Computed values

## CdAs, (010)-oriented slab, approximately 8 Å thick, with P on the outermost As sites
PBE+D4 results
electron affinity (EA): 3.93 eV